Computed values

With PBEsol on HSE06 geometries, we obtain for the point defect Mn_{In} in bixbyite In2O3 (charge 0, spin 2, on the In site with 6 O at a mean 2.19 Å, about C2 symmetry, nucleus: In with 6 O at 2.10 to 2.23 Å, 3.87 Å from the atom with the most spin, mean of 2 alike) (remark: the sign means little, as η is near 1) a quadrupole coupling eQVzz/h of ¹¹⁵In of 125 MHz.